Simulation summary

gaseous BCl2(StBu)⁻, doublet, anion of: (tert-butanethiolato)dichloroborane; ωB97X-D3(BJ); zero-point energy 3.513 eV
a-In–Ga–Zn–O with cation ratio In:Ga:Zn = 3:1:2, In atom (neighbours O at 2.06, 2.08, 2.08, 2.19 and 2.52 Å; nearest metal In at 3.01 Å; 2.3 Å from the defect) at an O vacancy (charge +2; the missing O was bonded to 1 In and 3 Zn; nearest metals Zn at 2.2 Å, In at 2.3 Å, Zn at 2.5 Å, Zn at 2.5 Å and Zn at 3.4 Å); LAK ΔSCF on r2SCAN geometries (remark: not checked against measurements; a learned potential made the glass; without the cell's charged background, about 0.2 eV higher per unit of positive charge); In 3d XPS binding energy shift vs. the mean over In atoms in the defect-free film 0.75 eV
SiI₄ adsorbed on the Si-terminated NbSi₂(10-12) surface; detailed balance with unit sticking on r2SCAN+rVV10//rev-vdW-DF2 (remark: the same calculation in rev-vdW-DF2 missed its lab check on binding energies; some starts fell apart, so it may be short-lived); base-10 logarithm of the desorption rate constant in s⁻¹ at 200 °C 8.4; base-10 logarithm of the desorption rate constant in s⁻¹ at 300 °C 9.8; base-10 logarithm of the desorption rate constant in s⁻¹ at 400 °C 10.7
pseudomorphic V on monolayer h-BN; PBEsol (remark: the same calculation in r2SCAN+rVV10 missed its lab check on wetting); energy per atom to add ML 1, referenced to strain-free bulk metal (negative if wetting) 1.28 eV; ΔEf (ML 2) per atom vs. unstrained bulk metal 0.40 eV; ΔEf (ML 3) per atom vs. unstrained bulk metal 0.23 eV; difference in surface energy between the 1 ML-covered and clean substrate, film atoms referenced to the bulk metal 3.78 J/m2
N vacancy in the near-interface region of SiO₂ on polar-face GaN, in GaN, 3.9 Å from interface 1 (GaN (0001), Ga face, against SiO₂), 4 Ga neighbours; HSE06 (remark: one site in one model); net spin moment, q = 0 1 Bohr magnetons; shortest Ga-Ga distance across the vacancy in charge state 0 2.89 angstrom; largest Hirshfeld atomic magnetic moment, on Ga, in charge state 0 0.19 Bohr magnetons
Hacac/Pt(111), Hacac: acetylacetone (enol); rev-vdW-DF2 (remark: this method missed its lab check); adsorption energy E_ads (negative = bound) -1.22 eV; formation energy E_f with respect to gaseous CH₄, H₂O and H₂ 4.08 eV
InP (indium(III) phosphide), C_P, q = -1, n_def = 1 × 10²⁰ cm⁻³, no scattering by free carriers; PBEsol (partly with r2SCAN force constants) + T-matrix and Boltzmann transport (remark: the same calculation in r2SCAN missed its lab check on dopants that give free carriers; the defect's scattering is probably a little low); mean phonon-defect scattering rate τ⁻¹ at 0.5 THz from the force-constant perturbation VK alone 0.0052 ns⁻¹; mean phonon-defect scattering rate τ⁻¹ at 1 THz from the force-constant perturbation VK alone 0.24 ns⁻¹; mean phonon-defect scattering rate τ⁻¹ at 1.5 THz from the force-constant perturbation VK alone 6.7 ns⁻¹; mean phonon-defect scattering rate τ⁻¹ at 2 THz from the force-constant perturbation VK alone 42 ns⁻¹; mean phonon-defect scattering rate τ⁻¹ at 3 THz from the force-constant perturbation VK alone 26 ns⁻¹
Mo(HCl)(NH₂) adsorbed on the Mo/N-terminated (001) surface of β-Mo₂N; RPBE//rev-vdW-DF2 (remark: the same calculation in rev-vdW-DF2 missed its lab check; some starts fell apart, so it may be short-lived); ΔE_form (ref. Mo(s), HCl(g), NH₃(g), H₂(g)) 1.00 eV